Computed values

| crystal | symmetry | theory | remark | result |
|---|---|---|---|---|
| InAlGa2Sb4 | Pmm2 | PBEsol | - | volume per atom 30.6 Å^3/atom |
| Sr2SnBiP2 | P4mm | r²SCAN | without LO-TO splitting | highest Γ-point phonon frequency 345 cm⁻¹ |